crystal & space group & system & functional & fraction of the mode's kinetic energy on an N atom 2.48 Å from the defect's F (larger fraction of 2 such atoms) & KE(N)/KE(mode) for N at 2.48 Å from defect F (lower ratio of 2 such atoms) & mode KE fraction on one Zn (1.97 Å from defect F) & mode KE fraction on one Ga (2.18 Å from defect F) \\
\hline
wurtzite GaN & P63mc & Zn on Ga's site next to interstitial F, charge -1, Cs symmetry, local vibrational mode: the 4th highest of 6, mostly of atoms other than the defect's F, in a phonon gap & r²SCAN & 0.37 & 0.28 & 0.03 & 0.02 \\